Calculated properties

Compound	System	Functional	Mean Bader charge of Co [e]	Mean Bader charge of Hf [e]	Mean Bader charge of Zr [e]	Mean Bader charge of O [e]
Co-substituted Pbca Hf₀.₅Zr₀.₅O₂ (antipolar orthorhombic), Co/(all cations) = 6.25%, compensating O vacancy site fraction = 3.12%	stress-free, one quasi-random Hf15Zr15Co2O62 cell	r2SCAN+rVV10	1.36	2.72	2.69	-1.35